Computed values

Compound  System  Functional  Remark  1-standard-deviation spread in the center of gravity of the O K-edge absorption spectrum over 32 sites [eV]  Centroid of the O K-edge X-ray absorption spectrum from 528 to 548 eV, broadened by 1 eV, aligned to the experimental peak of ZnO and averaged over the 3 O sites coordinated by 2 Ga and 1 Zn [eV]  Center of gravity of the O K-edge absorption from 528 to 548 eV (mean of the 3 sites coordinated to 2 In, 1 Ga and 1 Zn, with 1 eV broadening, energy scale calibrated to the measured ZnO peak) [eV]  Centroid of the O K-edge X-ray absorption spectrum from 528 to 548 eV, broadened by 1 eV, aligned to the experimental peak of ZnO and averaged over the 3 O sites coordinated by 2 In and 2 Zn [eV]  O K-edge XAS centroid (528–548 eV, 1 eV broadening, calibrated to the measured ZnO peak, averaged over the 4 O sites bonded to 3 In) [eV]  Center of gravity of the O K-edge absorption from 528 to 548 eV (mean of the 3 sites coordinated to 1 In, 1 Ga and 1 Zn, with 1 eV broadening, energy scale calibrated to the measured ZnO peak) [eV]
a-InGaZnO4 model prepared by cooling at 270 K/ps  O atom (of those within 4 Å) whose 1s level changes most at an O vacancy (charge 0)  LAK with a full core hole on r2SCAN geometries  such values missed their lab check; a learned potential made the glass; some sites may ionize in a larger cell; some sites aren't minima in HSE06; some sites include a lasting rearrangement of the glass  0.24  538.73  538.62  538.30  538.33  538.54